Calculated properties

[SOGGA] V2Ta3C5 [C2/m, No. 12]: calculated band gap = 0.00 eV